Calculated properties

When triclinic Li2W4O8I3Br7 (P-1, triclinic) is calculated with Boltzmann equation in r2SCAN+rVV10, the coherence fraction κ_C/(κ_P + κ_C) at 300 K from r2SCAN BTE calculations is 11.00 %, the average relative linewidth ⟨Γ/ω⟩ at 300 K from the r2SCAN phonon Boltzmann equation is 3.30 % and the direction-averaged lattice thermal conductivity κ_L at 300 K from dispersion-corrected r2SCAN is 2.57 W/m·K. We ran r2SCAN+rVV10 on rock-salt yttrium monotelluride (Fm-3m, cubic) and found that its shear modulus G is 26 GPa and its modulus of elasticity in tension is 69 GPa. When hexagonal ferric fluoride (11-22) (P6_322, hexagonal) is calculated with r2SCAN+U, the specific surface energy is 0.87 J/m^2. When rhombohedral tantalum(IV) carbide (01-18) (R-3m, rhombohedral) is calculated with r²SCAN, the specific surface energy is 2.89 J/m^2. Measurements on TaC (phase not stated) find a mean surface energy of 1.29 J/m² (1373 K). We ran r2SCAN with the gap of HSE06, with independent particles on monoclinic Zr5Ta2Nb5O5N15 (Cm, monoclinic) and found that its k (film, λ = 248 nm) is 1.58 and its index of refraction of the film at 248 nm is 2.86. When rhombohedral ZnAlAsTe (01-18) (R3m, rhombohedral) is calculated with r2SCAN+rVV10, the specific surface energy is 0.66 J/m^2. When tetragonal TlCuO (I4_1/a, tetragonal) (temperature: 900, bands: hse06, carriers: electrons, doping: 19) is calculated with phonons at Γ and the response to a field (r2SCAN+U), the static permittivity entered in the AMSET transport calculation is 12.7 and the effective phonon energy for polar optical scattering is 18 meV. We ran HSE on orthorhombic rhodium orthophosphate (Cmcm, orthorhombic) and found that its calculated energy band gap is 2.52 eV. We ran r2SCAN+rVV10 on orthorhombic ordered HgSe0.75S0.25 (120) (Pmn2_1, orthorhombic) (remark: perhaps lowered by a distortion) and found that its specific surface energy is 0.25 J/m^2. When cubic SrThAsP (F-43m, cubic) is calculated with r²SCAN, the clamped-ion permittivity ε_∞ computed with the r2SCAN functional is 11.18. We ran r²SCAN on tetragonal TiZn2Al (P4/mmm, tetragonal) and found that its mean atomic volume is 14.8 Å^3/atom. We ran GGA-PBEsol on cubic ZrNb2W (331) (Fm-3m, cubic) and found that its electron work function is 3.99 eV. When rhombohedral SrSb2Te4 (0001) (R-3m, rhombohedral) is calculated with r2SCAN+rVV10, the specific surface energy is 0.15 J/m^2. When hexagonal HfBeSi (P6_3/mmc, hexagonal) is calculated with r²SCAN, the density is 8.53 g/cc, the decomposition energy (negative if stable) is -89 meV atom⁻¹, the cohesive energy E_c is 5.65 eV per atom and the DOS at the Fermi level is 0.12 per eV per atom. We ran r²SCAN on hexagonal Sc2WB6 (10-11) (P6/mmm, hexagonal) and found that its electron work function is 3.56 eV. When La-123 (LaBCO) is calculated with r²SCAN, the mean atomic volume is 13.8 Å^3/atom. We ran r2SCAN+U on orthorhombic Cs4FeSbO6 (Amm2, orthorhombic) and found that its shear modulus G is 19 GPa and its modulus of elasticity in tension is 51 GPa. We ran r²SCAN on Ge2As2S7 (Pba2) and found that its enthalpy of formation is -0.28 eV per atom. We ran r²SCAN on monoclinic Al4GeO8 (P2_1, monoclinic) and found that its net magnetization is 0.00 μB per atom. When tetragonal ZnAu2SiTe4 (102) (I-4, tetragonal) is calculated with r²SCAN, the specific surface energy is 0.24 J/m^2. When calcite-type aluminium orthoborate (temperature: 300) is calculated with Boltzmann equation in r2SCAN, the BTE-calculated mean phonon thermal conductivity κ_ph at 300 K using the r²SCAN functional is 44.30 W/m·K, the minimum principal component of κ_ph(300 K) from the BTE at the r²SCAN level is 42.52 W/m·K, the ratio of largest to smallest principal lattice thermal conductivity at 300 K from the phonon Boltzmann equation at the r²SCAN level is 1.06, the average relative linewidth ⟨Γ/ω⟩ at 300 K from the r2SCAN phonon Boltzmann equation is 0.55 % and the coherence fraction κ_C/(κ_P + κ_C) at 300 K from r2SCAN BTE calculations is 1.04 %. When tetragonal TaNbRe (I4mm, tetragonal) is calculated with GGA-PBEsol, the enthalpy of formation is -0.29 eV per atom. We ran r2SCAN+rVV10 on Ga2Te5 (P21/c) and found that its shear modulus G is 11 GPa and its modulus of elasticity in tension is 29 GPa. When trigonal Ga2BiSb2 (P3m1, trigonal) is calculated with r²SCAN, the net magnetization is 0.00 μB per atom. When monoclinic potassium iron disulfide (100) (C2/m, monoclinic) is calculated with r²SCAN, the specific surface energy is 0.21 J/m^2. We ran r²SCAN on monoclinic LiBaMgGaGeN4 (P2/m, monoclinic) and found that its K_0 is 110 GPa. We ran Boltzmann equation in r2SCAN on 2H-AuAlO2 (P63/mmc) (temperature: 300, grain: 20) and found that its BTE-calculated mean phonon thermal conductivity κ_ph at 300 K using the r²SCAN functional is 38.19 W/m·K, its minimum principal component of κ_ph(300 K) from the BTE at the r²SCAN level is 35.19 W/m·K, its ratio of largest to smallest principal lattice thermal conductivity at 300 K from the phonon Boltzmann equation at the r²SCAN level is 1.13, its average relative linewidth ⟨Γ/ω⟩ at 300 K from the r2SCAN phonon Boltzmann equation is 0.79 %, its coherence fraction κ_C/(κ_P + κ_C) at 300 K from r2SCAN BTE calculations is 0.57 % and its average lattice thermal conductivity at 300 K for a grain size of 20 nm (r2SCAN) is 12.3 W/m·K. When monoclinic PaGe (C2/m, monoclinic) is calculated with r²SCAN (remark: the magnetic order is undecided), the net magnetization is 0.00 μB per atom. We ran HSE06, on the structure from r2SCAN+U on rhombohedral NaBiFeTaO6 (R3, rhombohedral) and found that its ε_inf is 5.02. When 4H-gallium mononitride is calculated with r²SCAN, the density is 6.09 g/cc, the decomposition energy (negative if stable) is -621 meV atom⁻¹ and the cohesive energy E_c is 4.44 eV per atom. In the lab, GaN (wurtzite, P63mc) shows a density of 6.1 g/cm³ (300 K) and a cohesive energy of 4.48 eV per atom. When monoclinic CuAuSiSe3 (Cc, monoclinic) is calculated with HSE, the calculated energy band gap is 2.33 eV. We ran HSE06, on the structure from r2SCAN+U on MnTiSiO5 (P-1) and found that its ε_inf is 3.97.